Simulation summary

Calculations on SrMgZn₄P₄ in #12 with r²SCAN yield a net magnetic moment μ of 0.0 μ_B/atom. With r²SCAN, we obtain for Ba₂MgP₂ in #72 a heat of formation of -1.2 eV/atom. Calculations on NaSrP in P-62m with r²SCAN, static, by perturbation theory yield a static Kurtz–Perry effective NLO coefficient d_KP of 11.95 pm/V and a largest static nonlinear optical coefficient d for parallel polarisations of 17.31 pm/V. Calculations on K₂PdBr₂F₂ in #65 with r²SCAN yield a volume per atom of 24 Å^3/atom. Calculations on ScRh₂Al in #225 with GGA-PBEsol yield a net magnetic moment μ of 0.0 μ_B/atom. Calculations on AgSb₂S₃Br in #11 with r²SCAN+rVV10 yield a theoretical density of 5.09 g cm⁻³ and an E_coh per atom of 3.10 eV/atom. With HSE, we obtain for Rb3HfSbS2 in Cm a calculated direct band gap of 0.73 eV. With GGA-PBEsol, we obtain for Ca₂MgPt₂ in #71 a phonon-limited electrical resistivity at 300 K in the lowest-resistivity direction of 7.94 uOhm cm, an electrical resistivity anisotropy ratio (max/min) of 1.53 and a 300 K nanowire resistivity for a square cross section 8 nm on a side of 18.5 uOhm cm.